Simulation summary

## orthorhombic Li2Pd2Si (space group Fddd, orthorhombic)
r2SCAN+rVV10 results
bulk modulus: 112 GPa

## monoclinic Cu2ZnSiTeSe3 (space group Cm, monoclinic)
r²SCAN results
bulk modulus: 67 GPa

## rhombohedral Y2MoRu3 (space group R-3m, rhombohedral)
r2SCAN+rVV10 results
bulk modulus: 170 GPa

## Sb3TeS2 (space group P-3m1)
r2SCAN+D4 results
bulk modulus: 33 GPa